First-principles data

With hybrid DFT (HSE06), we obtain for the (100) face of orthorhombic Ga2SnO4 in Ama2 (outermost layer O, subsurface Ga, from the bulk band edges) an electron affinity of 2.80 eV.
With hybrid DFT (HSE06), we obtain for a nearest-neighbor N_O–V_Mg pair in rock-salt MgO (remark: N_O–v_Mg(+3) can rearrange into a lower defect; N_O–v_Mg can rearrange into a lower defect) a metastable transition level above valence band (+4/+3) of 0.08 eV, a metastable transition level below conduction band (+4/+3) of 6.46 eV, a metastable transition level above valence band (+3/+2) of 1.23 eV and a metastable transition level below conduction band (+3/+2) of 5.31 eV.
Calculations on H_i in 2H-MoSe2 with r²SCAN+rVV10 with HSE06 band edges (remark: The perfect crystal gains by a distortion that a defect or a carrier set off in another calculation, so it is probably unstable at 0 K, and these numbers are for the undistorted form) yield a unpaired electrons (charge +1) of 0.00 and a unpaired electrons (charge 0) of 1.
With hybrid DFT (HSE06), we obtain for C_N in orthorhombic Zn2AlO2N in Cmc2_1 (remark: further charges may be stable) a transition level above valence band (+1/0) of 1.02 eV, a transition level below conduction band (+1/0) of 2.29 eV, a transition level above valence band (0/-1) of 2.09 eV and a transition level below conduction band (0/-1) of 1.22 eV.
With r²SCAN+rVV10 with HSE06 band edges, we obtain for Co_Sn in tetragonal ordered Mg0.5Cd0.5SnAs2 in I-4 (2d (0, 0.5, 0.75), growth limit minimizing the defect's ΔHf) a formation energy with Fermi level at valence band top (charge +1) of 2.21 eV, a formation energy with Fermi level at valence band top (charge 0) of 2.32 eV, a formation energy with Fermi level at valence band top (charge -1) of 2.73 eV and a formation energy with Fermi level at valence band top (charge -2) of 3.50 eV.
Calculations on Y on Sr's site in BaSr3F8 in Pm-3m with r²SCAN with HSE06 band edges (remark: further charges may be stable) yield a unpaired electrons (charge +1) of 0.00 and a unpaired electrons (charge 0) of 1.
Calculations on I_Te in cubic ZnTe in F-43m (under the most favorable growth conditions for the defect) with r²SCAN+rVV10 with HSE06 band edges (remark: further charges may be stable) yield a formation energy with Fermi level at valence band top (charge +1) of -0.42 eV and a formation energy with Fermi level at valence band top (charge -1) of 4.08 eV.
With r²SCAN with HSE06 band edges, we obtain for O_i in orthorhombic As2O5 in P2_12_12_1 (remark: further charges may be stable) a unpaired electrons (charge 0) of 0.00 and a unpaired electrons (charge -1) of 1.
Calculations on La on Ca's site in β-Ca2SiO4 in P21/c (site 4e at 0.02 0.0 0.3, in the growth that favours it most) with r²SCAN with HSE06 band edges (remark: further charges may be stable) yield a formation energy with Fermi level in mid gap of -0.45 eV.
Calculations on interstitial magnesium diffusion in wurtzite GaN (q = +2) with DFT (r2SCAN) (remark: this method missed its lab check) yield a migration barrier (in all three dimensions) of 2.07 eV.
Calculations on the (001) face of triclinic Bi4Ru2O11 in P-1 (outermost layer a half-occupied layer of O, subsurface O, from the bulk band edges) with DFT (r2SCAN) yield an electron affinity of 5.27 eV.
Calculations on V4SiC2 in Cmcm with DFT (r2SCAN) yield a formation energy of -0.61 eV per atom.
With r²SCAN+rVV10, we obtain for monoclinic SrPb2O2Cl2 in C2/m a computed least direct gap with spin-orbit coupling of 2.75 eV.
With r²SCAN with HSE06 band edges, we obtain for Ge vacancy in Mg6GeO8 in Fm-3m (remark: further charges may be stable) a unpaired electrons (charge -2) of 2, a unpaired electrons (charge -3) of 1 and a unpaired electrons (charge -4) of 0.00.
Calculations on the (100) face of monoclinic Ba2P7Br in P2_1/m (outermost layer Ba, subsurface Br, from the bulk band edges) with r²SCAN+rVV10 yield an ionization potential of 3.96 eV.
With DFT (r2SCAN), we obtain for the (10-10) face of hexagonal Laves phase ReBe2 (outermost layer a half-occupied layer of Be, subsurface 2 Be and Re2Be) an outer atoms move out from slab middle (Be) of -0.12 Å.
Calculations on tetragonal Hf2ON2 in I4/mmm with DFT (r2SCAN) yield a formation energy of -2.42 eV per atom.
Calculations on F_S in orthorhombic SiSeS in Cmmm with r²SCAN+rVV10 with HSE06 band edges yield a unpaired electrons (charge +1) of 0.00, a unpaired electrons (charge 0) of 1 and a unpaired electrons (charge -1) of 0.00.
With r²SCAN with HSE06 band edges, we obtain for V_Cu in rhombohedral Cu4SnP10 in R3m (9b site (0.16, 0.84, 0.21), under growth conditions most favorable to the defect) a formation energy with Fermi level in mid gap of 0.90 eV.
With DFT (r2SCAN), we obtain for the (001) face of monoclinic Na2PdF4 in P2_1/c (outermost layer F, subsurface Na) a surface energy of 0.33 J/m².
With r²SCAN+rVV10, we obtain for the (001) surface of Cu2HgSnTe2S2 in C2 (ending in half a plane of Hg over Te) an outer atoms move out from slab middle (Hg) of -1.12 Å.
Calculations on the (001) face of orthorhombic Sr2Rh5B4 in Fmmm (outermost layer 2 Rh, subsurface Sr) with DFT (r2SCAN) yield a work function of 3.78 eV.
With PBE0, we obtain for Sb on Sn's site next to a vacancy of O in rutile SnO2 in P42/mnm a transition level above valence band (+3/+1) of 2.00 eV.
Calculations on the (101) surface of HoZrSb in I4/mmm (ending in half a plane of Ho over Zr and, on the other side, ending in half a plane of Ho over Sb) with r²SCAN+rVV10 yield a mean surface energy of 1.66 J/m² and a mean tensile surface stress averaged over directions of 1.2 N/m.